## polar orthorhombic (Pca21) Hf0.5Zr0.5O2 with uncompensated vacancies on 3.12% of the O sites, (001) film at -2% biaxial strain, one quasi-random Hf16Zr16O62 cell, uniform polarization reversal with the polar and spacer layers swapping roles
PBEsol results
remark: not checked against measurements
energy of the switched state relative to the initial state, with the dopant sites unchanged: 10.5 meV per formula unit
half of the polarisation reversal 2P_s along the c-axis: 61.3 μC/cm2

## HfO2 (polar orthorhombic, No. 29) doped with Sr and Mo on 3.12% and 3.12% of the cation sites respectively, fully relaxed at zero stress, one Hf30SrMoO64 special quasirandom structure, uniform switching path that exchanges the polar and spacer layers
r²SCAN results
remark: not checked against measurements
energy of the switched state relative to the initial state, with the dopant sites unchanged: 1.8 meV per formula unit
half of the polarisation reversal 2P_s along the c-axis: 50.3 μC/cm2

## polar orthorhombic (Pca21) HfO2 with Gd on 6.25% of the cation sites and compensating vacancies on 1.56% of the O sites, (111) film at +2% biaxial strain, one quasi-random Hf30Gd2O63 cell, uniform polarization reversal with the polar and spacer layers swapping roles
r²SCAN results
remark: not checked against measurements
energy of the switched state relative to the initial state, with the dopant sites unchanged: 9.6 meV per formula unit
half of the polarisation reversal 2P_s along the c-axis: 39.6 μC/cm2

## wurtzite AlN with Sb on 4.17% of the cation sites, stress-free, one quasi-random Al46Sb2N48 cell, uniform polarization reversal through the layered hexagonal structure
r2SCAN+rVV10 results
remark: not checked against measurements
energy of the switched state relative to the initial state, with the dopant sites unchanged: -0.3 meV per formula unit
half of the polarisation reversal 2P_s along the c-axis: 126.7 μC/cm2